Computed values

## Pt5Ag (P4/mmm), +1.6% biaxial strain in the (100) plane, other dimensions held
LDA results
density of electronic states g(E) within roughly 0.2 eV on either side of the Fermi level: 1.438 states/eV per atom
strain energy E_s: 13.30 meV per atom
average of the two in-plane principal stresses (tension taken as positive): 8.434 GPa

## PuNTe (P4/nmm), +3% equibiaxial strain in (001), other strain components zero
HSE06 results
density of electronic states g(E) within roughly 0.2 eV on either side of the Fermi level: 0.386 states/eV per atom
spin polarization near E_F: 8.73 %
largest atomic spin magnetic moment: 3.702 μB

## Sc₄Pd₃Au (Pm)
PBEsol results
density of electronic states g(E) within roughly 0.2 eV on either side of the Fermi level: 0.660 states/eV per atom

## Mo₄ZrN₄ (I4/m)
HSE06 results
density of electronic states g(E) within roughly 0.2 eV on either side of the Fermi level: 0.330 states/eV per atom

## Sn₃Te₄ (R-3m), +0.75% (0001) biaxial strain
LDA results
density of electronic states g(E) within roughly 0.2 eV on either side of the Fermi level: 0.306 states/eV per atom
strain energy E_s: 0.853 meV per atom
average of the two in-plane principal stresses (tension taken as positive): 0.540 GPa

## NbRuFeIn (F-43m)
vdW-DF3-opt2 results
density of electronic states g(E) within roughly 0.2 eV on either side of the Fermi level: 0.265 states/eV per atom
avg. Fermi velocity v_F: 1.973 10⁵ m/s
arithmetic mean of the Voigt and Reuss shear moduli: 91.62 GPa
modulus of elasticity (Hill average): 240.5 GPa
C11: 327.4 GPa
C12: 157.0 GPa

## Co₄AgPd (P4/mmm)
r2SCAN results
density of electronic states g(E) within roughly 0.2 eV on either side of the Fermi level: 0.746 states/eV per atom
spin polarization near E_F: -64.80 %
largest atomic spin magnetic moment: 1.961 μB

## HfTa₃ (Fm-3m)
HSE06 results
density of electronic states g(E) within roughly 0.2 eV on either side of the Fermi level: 1.149 states/eV per atom
avg. Fermi velocity v_F: 5.500 10⁵ m/s

## CoFePdNi (P2/m)
optB88-vdW results
density of electronic states g(E) within roughly 0.2 eV on either side of the Fermi level: 0.861 states/eV per atom
avg. Fermi velocity v_F: 3.068 10⁵ m/s
spin polarization near E_F: -67.96 %
largest atomic spin magnetic moment: 2.753 μB

## PtPd₃Co₄ (I4/mmm)
LDA results
density of electronic states g(E) within roughly 0.2 eV on either side of the Fermi level: 1.205 states/eV per atom
spin polarization near E_F: -73.70 %
largest atomic spin magnetic moment: 1.800 μB

## Fe3Pd4 (C2/m)
HSE06 results
density of electronic states g(E) within roughly 0.2 eV on either side of the Fermi level: 0.328 states/eV per atom
spin polarization near E_F: -21.83 %
largest atomic spin magnetic moment: 3.467 μB

## Co₇Sn (Fm-3m)
r2SCAN+SOC results
remark: doubtful
density of electronic states g(E) within roughly 0.2 eV on either side of the Fermi level: 0.645 states/eV per atom

## VPSe (Immm), +2.25% biaxial strain in the (001) plane
r2SCAN results
density of electronic states g(E) within roughly 0.2 eV on either side of the Fermi level: 0.333 states/eV per atom
spin polarization near E_F: 57.99 %
largest atomic spin magnetic moment: 0.988 μB
strain energy E_s: 10.25 meV per atom
average of the two in-plane principal stresses (tension taken as positive): 4.745 GPa

## CaLaN (P4/nmm), using the BaLaN cell parameters
SCAN results
density of electronic states g(E) within roughly 0.2 eV on either side of the Fermi level: 0.510 states/eV per atom

## Pd₂CuSn (Fm-3m), under 4 GPa pressure
optB88-vdW results
density of electronic states g(E) within roughly 0.2 eV on either side of the Fermi level: 0.384 states/eV per atom
avg. Fermi velocity v_F: 9.182 10⁵ m/s

## Ti₆CuP₂ (P-62m)
r2SCAN results
density of electronic states g(E) within roughly 0.2 eV on either side of the Fermi level: 0.749 states/eV per atom
arithmetic mean of the Voigt and Reuss shear moduli: 93.50 GPa
modulus of elasticity (Hill average): 233.5 GPa
C11: 289.7 GPa
C12: 101.0 GPa
C13: 99.18 GPa